At the r²SCAN+rVV10 level, C30H38N6O2 (space group #2) shows an occupation n_2p per C atom of 2.7, a mean energy of the filled carbon 2p states measured from the valence band edge of -5.85 eV, an occupation n_1s per H atom of 0.7, a mean energy of the filled hydrogen 1s states measured from the valence band edge of -6.04 eV, an occupation n_2p per O atom of 4.1 and a mean energy of the filled oxygen 2p states measured from the valence band edge of -5.40 eV.
At the r²SCAN+rVV10 level, RbUI2Br8 (space group #2) shows an occupation n_4p per Rb atom of 6.0, a mean energy of the filled rubidium 4p states measured from the valence band edge of -9.81 eV, an occupation n_6d per U atom of 2.5, an occupation n_5f per U atom of 2.8, a mean energy of the filled uranium 5f states measured from the valence band edge of -1.05 eV and an occupation n_5p per I atom of 4.9.
At the r²SCAN+rVV10 level, SrCaMgSbAs (space group Cmc21) shows an occupation n_5s per Sb atom of 1.8, a mean energy of the filled antimony 5s states measured from the valence band edge of -8.48 eV, an occupation n_5p per Sb atom of 5.0, a mean energy of the filled antimony 5p states measured from the valence band edge of -1.49 eV, an occupation n_4s per As atom of 1.8 and a mean energy of the filled arsenic 4s states measured from the valence band edge of -9.83 eV.
According to DFT-r2SCAN, Hf4ZrZn5 (space group #123) has an occupation n_5d per Hf atom of 3.6, an occupied Hf 5d band center relative to the Fermi level of -1.98 eV, an occupation n_4d per Zr atom of 3.5, an occupied Zr 4d band center relative to the Fermi level of -1.71 eV, an occupation n_3d per Zn atom of 9.9 and an occupied Zn 3d band center relative to the Fermi level of -7.40 eV.
At the r²SCAN+U level, BaMn2(P2O7)2 (space group #2) shows an occupation n_2p per O atom of 5.1 and a mean energy of the filled oxygen 2p states measured from the valence band edge of -3.51 eV.
At the DFT-r2SCAN level, Ti2WAl (space group #225) shows an occupation n_3d per Ti atom of 2.9, an occupied Ti 3d band center relative to the Fermi level of -1.59 eV, an occupation n_5d per W atom of 5.2, an occupied W 5d band center relative to the Fermi level of -1.64 eV, an occupation n_3p per Al atom of 2.6 and an occupied Al 3p band center relative to the Fermi level of -2.55 eV.
At the r²SCAN+rVV10 level, Ba3Ni (space group Cmcm) shows an occupation n_5p per Ba atom of 6.0, an occupied Ba 5p band center relative to the Fermi level of -14.25 eV, an occupation n_3d per Ni atom of 9.2 and an occupied Ni 3d band center relative to the Fermi level of -1.31 eV.
According to DFT-r2SCAN, Zr2Pd9Te (space group #123) has an occupation n_5p per Te atom of 4.1 and an occupied Te 5p band center relative to the Fermi level of -4.50 eV.
At the DFT-r2SCAN level, SrMgAu (space group #189) shows an occupation n_5d per Au atom of 9.9 and an occupied Au 5d band center relative to the Fermi level of -4.85 eV.
According to DFT-r2SCAN, U4FeGa12 (space group #229) has an occupation n_6d per U atom of 3.1, an occupied U 6d band center relative to the Fermi level of -3.04 eV, an occupation n_5f per U atom of 2.9, an occupied U 5f band center relative to the Fermi level of -0.86 eV, an occupation n_3d per Fe atom of 6.8 and an occupied Fe 3d band center relative to the Fermi level of -2.52 eV.
At the DFT-r2SCAN level, Ca2Zn4InGe3 (space group P-4m2) shows an occupation n_4s per Ge atom of 1.7, an occupied Ge 4s band center relative to the Fermi level of -8.90 eV, an occupation n_4p per Ge atom of 4.0 and an occupied Ge 4p band center relative to the Fermi level of -3.13 eV.
At the r²SCAN+rVV10 level, C12H21ClN2O (space group #2) shows an occupation n_2p per N atom of 3.5, a mean energy of the filled nitrogen 2p states measured from the valence band edge of -6.13 eV, an occupation n_3p per Cl atom of 5.7 and a mean energy of the filled chlorine 3p states measured from the valence band edge of -1.62 eV.